First-principles data

crystal	system	functional	remark	result
6-atom Ag cluster on Ru(0001), with a full layer of H in fcc hollows	lowest-lying isomer found, unreacted with the support	DFT-PBEsol	the same calculation in r2SCAN+rVV10 missed its lab check	binding energy per atom against isolated adatoms (positive if bound) 0.42 eV; energy to detach one atom as an isolated adatom 0.48 eV; energy per atom relative to the bulk metal 0.70 eV; binding energy per atom against free atoms (positive if bound) 2.39 eV; energy to split into adsorbed clusters of 4 and 2 atoms 0.66 eV; energy to split into adsorbed clusters of 3 and 3 atoms 0.60 eV
Ir_3 adsorbed on TMS-functionalized α-cristobalite SiO2(101) (2.4 O-TMS and 2.4 OH groups per nm²)	lowest-lying isomer found, unreacted with the support	DFT-PBEsol	the same calculation in r2SCAN+rVV10 missed its lab check; may include a change of the surface itself; an atom lies within the surface; rests on an intact structure that is metastable against reacting with the surface	binding energy per atom against isolated adatoms (positive if bound) 1.79 eV; energy to detach one atom as an isolated adatom 3.93 eV; energy per atom relative to the bulk metal 3.98 eV; binding energy per atom against free atoms (positive if bound) 4.40 eV
Ta_4 cluster on the clean m-HfO2(-111) surface	lowest-lying isomer found, unreacted with the support	HSE06+D3(BJ)//r²SCAN+rVV10	the same calculation in r2SCAN+rVV10 missed its lab check; rests on an intact structure that is metastable against reacting with the surface	binding energy per atom against isolated adatoms (positive if bound) 2.24 eV; energy to split into adsorbed clusters of 2 and 2 atoms 3.85 eV
Al_2 on Si(111) terminated with 1 ML CH3, counted as one CH3 per top Si atom	lowest-lying isomer found, unreacted with the support	rev-vdW-DF2	the same calculation in r2SCAN+rVV10 missed its lab check; a cluster changed between flat and heaped in this method	binding energy per atom against isolated adatoms (positive if bound) 0.72 eV; energy to detach one atom as an isolated adatom 1.44 eV; energy per atom relative to the bulk metal 2.39 eV; binding energy per atom against free atoms (positive if bound) 0.96 eV
Mo_6 on clean MgO(100)	lowest-lying isomer found, unreacted with the support	HSE06+D3(BJ)//r²SCAN+rVV10	the same calculation in r2SCAN+rVV10 missed its lab check	binding energy per atom against isolated adatoms (positive if bound) 2.24 eV; binding energy per atom against free atoms (positive if bound) 3.09 eV; energy to split into adsorbed clusters of 4 and 2 atoms 2.64 eV
3-atom Fe cluster on bare Ti-terminated TiN(111)	lowest-lying isomer found, unreacted with the support	r²SCAN+rVV10	this method missed its lab check; the program warned about an electronic state; the slab's magnetism may be an artefact	binding energy per atom against isolated adatoms (positive if bound) 0.31 eV; energy to detach one atom as an isolated adatom 0.67 eV; energy per atom relative to the bulk metal 0.63 eV; binding energy per atom against free atoms (positive if bound) 4.26 eV
adsorbed Ag3 cluster on otherwise adsorbate-free wurtzite ZnO(10-10)	lowest-lying isomer found, unreacted with the support	rev-vdW-DF2	the same calculation in r2SCAN+rVV10 missed its lab check	binding energy per atom against isolated adatoms (positive if bound) 0.67 eV; energy to detach one atom as an isolated adatom 0.56 eV; energy per atom relative to the bulk metal 0.95 eV; binding energy per atom against free atoms (positive if bound) 1.82 eV
W_4 on clean β-Mo2N(001)	lowest-lying isomer found, unreacted with the support	r²SCAN+rVV10	this method missed its lab check; rests on an intact structure that is metastable against reacting with the surface; the slab's magnetism may be an artefact	binding energy per atom against isolated adatoms (positive if bound) 0.96 eV; energy to detach one atom as an isolated adatom 1.78 eV; energy per atom relative to the bulk metal 2.07 eV; binding energy per atom against free atoms (positive if bound) 6.28 eV; energy to split into adsorbed clusters of 2 and 2 atoms 2.48 eV